Calculated properties

Compound; Symmetry; Theory; Remark; Result; measured
Ca2ZrF8; I-42m; r2SCAN; has imaginary modes; "electronic permittivity 2.28; ionic permittivity 10.0; refractive index 1.51; birefringence 0.011; reflectance below the gap 0.041; electronic polarisability 10.8 Å³ per formula unit"; -
BaCa2Bi2; P-3m1; HSE06; -; "electronic permittivity 7.81; refractive index 2.79; birefringence 0.078; reflectance below the gap 0.224; electronic polarisability 33.2 Å³ per formula unit"; -
RbCeS2; R-3m; r2SCAN+rVV10 and HSE06; -; "electronic permittivity 4.27; ionic permittivity 6.47; refractive index 2.07; birefringence 0.216; reflectance below the gap 0.121; electronic polarisability 14.7 Å³ per formula unit"; -
Y2MgF8; C2/m; r2SCAN; -; "electronic permittivity 2.26; ionic permittivity 6.03; refractive index 1.50; birefringence 0.037; reflectance below the gap 0.040; electronic polarisability 10.0 Å³ per formula unit"; -
BaHo2O4; Pnma; HSE06; -; "electronic permittivity 3.83; refractive index 1.96; birefringence 0.027; reflectance below the gap 0.105; electronic polarisability 12.4 Å³ per formula unit"; -
Li4SrN2; I41/amd; HSE06; -; "electronic permittivity 5.12; refractive index 2.26; birefringence 0.111; reflectance below the gap 0.150; electronic polarisability 13.4 Å³ per formula unit"; -
TiMnRuSb; F-43m; HSE06; -; "electronic permittivity 19.3; refractive index 4.40; birefringence 0.000; reflectance below the gap 0.396; electronic polarisability 11.9 Å³ per formula unit"; -
Y3ZrO6; R-3; r2SCAN; has imaginary modes; "electronic permittivity 6.61; refractive index 2.57; birefringence 0.896; reflectance below the gap 0.194; electronic polarisability 22.5 Å³ per formula unit; highest polar longitudinal frequency 608 cm-1"; -
Sc2V3O8; P-1; PBEsol+U; -; "electronic permittivity 7.44; ionic permittivity 14.1; refractive index 2.73; birefringence 0.832; reflectance below the gap 0.215; electronic polarisability 22.9 Å³ per formula unit"; -
c-hafnium(IV) nitride; -; r2SCAN; -; "electronic permittivity 10.1; ionic permittivity 30.9; refractive index 3.18; birefringence 0.000; reflectance below the gap 0.272; electronic polarisability 13.5 Å³ per formula unit"; -
La3MgAlSe7; P63; HSE06; -; "electronic permittivity 6.80; refractive index 2.61; birefringence 0.015; reflectance below the gap 0.199; electronic polarisability 48.7 Å³ per formula unit"; -
Ag2ZrTeO6; R-3; r2SCAN; -; "electronic permittivity 4.84; ionic permittivity 16.9; refractive index 2.20; birefringence 0.031; reflectance below the gap 0.141; electronic polarisability 16.5 Å³ per formula unit"; -
Sr4Te3Se; P2/c; HSE06; -; "electronic permittivity 5.15; refractive index 2.27; birefringence 0.002; reflectance below the gap 0.151; electronic polarisability 39.2 Å³ per formula unit"; -
sodium tetrahydroxyborate (NaB(OH)4); P212121; HSE06; -; "electronic permittivity 2.23; refractive index 1.49; birefringence 0.026; reflectance below the gap 0.039; electronic polarisability 5.64 Å³ per formula unit"; NaB(OH)4 (P-1): refractive index 1.484 (at 589 nm, greatest principal value)
RbCr5S8; C2/m; r2SCAN and HSE06; -; "electronic permittivity 7.63; ionic permittivity 4.44; refractive index 2.76; birefringence 0.331; reflectance below the gap 0.219; electronic polarisability 43.6 Å³ per formula unit"; -
Cs2Ba3Cu2Sb2S10; C2/m; r2SCAN and r2SCAN+rVV10; -; "electronic permittivity 5.61; ionic permittivity 6.32; refractive index 2.37; birefringence 0.310; reflectance below the gap 0.165; electronic polarisability 72.2 Å³ per formula unit"; -
C2H6MnO6P2; P-1; HSE06; -; "electronic permittivity 2.67; refractive index 1.63; birefringence 0.059; reflectance below the gap 0.058; electronic polarisability 13.7 Å³ per formula unit"; -
Ba2ErSbO6; Fm-3m; HSE06; -; "electronic permittivity 3.82; refractive index 1.95; birefringence 0.000; reflectance below the gap 0.104; electronic polarisability 17.1 Å³ per formula unit"; -
alpha-tungsten trioxide; P4/nmm; r2SCAN; has imaginary modes; "electronic permittivity 5.82; refractive index 2.41; birefringence 0.514; reflectance below the gap 0.171; electronic polarisability 8.21 Å³ per formula unit; highest polar longitudinal frequency 1056 cm-1"; WO3 (P21/c): electronic permittivity 5 (300 K), refractive index 2.5 (single crystal, 298 K, mean of principal indices, modified Chaulnes method), size of the birefringence 0.42 (single crystal, 298 K, maximum birefringence, modified Chaulnes method)
Sr3Fe2WO9; C2/m; r2SCAN+U and HSE06; -; "electronic permittivity 4.83; ionic permittivity 33.1; refractive index 2.20; birefringence 0.020; reflectance below the gap 0.140; electronic polarisability 24.7 Å³ per formula unit"; -
BaBiO(BO3); C2/m; HSE06; -; "electronic permittivity 3.66; refractive index 1.91; birefringence 0.203; reflectance below the gap 0.098; electronic polarisability 12.3 Å³ per formula unit"; -
VAs2O7; P21; HSE06; -; "electronic permittivity 3.59; refractive index 1.89; birefringence 0.138; reflectance below the gap 0.095; electronic polarisability 15.2 Å³ per formula unit"; -
CsLi(NH2)2; P6222; r2SCAN; -; "electronic permittivity 2.88; ionic permittivity 9.26; refractive index 1.70; birefringence 0.060; reflectance below the gap 0.067; electronic polarisability 8.81 Å³ per formula unit"; -
Ca3P6O6N8; P-3; HSE06; -; "electronic permittivity 3.44; refractive index 1.86; birefringence 0.080; reflectance below the gap 0.090; electronic polarisability 28.2 Å³ per formula unit"; -
Sr2HfSnO6; P21/c; r2SCAN; -; "electronic permittivity 3.93; ionic permittivity 16.3; refractive index 1.98; birefringence 0.009; reflectance below the gap 0.109; electronic polarisability 15.9 Å³ per formula unit"; -
CoAuF6; P-1; HSE06; -; "electronic permittivity 2.92; refractive index 1.71; birefringence 0.220; reflectance below the gap 0.068; electronic polarisability 9.70 Å³ per formula unit"; -
BiTiRuO6; P312; HSE06; -; "electronic permittivity 7.10; refractive index 2.67; birefringence 0.145; reflectance below the gap 0.206; electronic polarisability 18.2 Å³ per formula unit"; -
KZn(BH4)Cl2; P21/m; r2SCAN; has imaginary modes; "electronic permittivity 2.48; refractive index 1.57; birefringence 0.036; reflectance below the gap 0.050; electronic polarisability 12.3 Å³ per formula unit; highest polar longitudinal frequency 2559 cm-1"; -
LiUN2; I41/amd; r2SCAN and HSE06; -; "electronic permittivity 7.62; ionic permittivity 19.0; refractive index 2.76; birefringence 0.029; reflectance below the gap 0.219; electronic polarisability 8.78 Å³ per formula unit"; -
orthorhombic antiperovskite Ba3SiO; -; r2SCAN and r2SCAN+rVV10; -; "electronic permittivity 13.8; ionic permittivity 20.7; refractive index 3.71; birefringence 0.019; reflectance below the gap 0.331; electronic polarisability 29.4 Å³ per formula unit"; -
Sr4SnTe5; I4/mmm; r2SCAN and r2SCAN+rVV10; has imaginary modes; "electronic permittivity 9.21; refractive index 3.03; birefringence 0.656; reflectance below the gap 0.254; electronic polarisability 63.1 Å³ per formula unit; highest polar longitudinal frequency 164 cm-1"; -
Zn4O3S; I-42m; r2SCAN; -; "electronic permittivity 4.90; ionic permittivity 4.85; refractive index 2.21; birefringence 0.033; reflectance below the gap 0.143; electronic polarisability 14.5 Å³ per formula unit"; -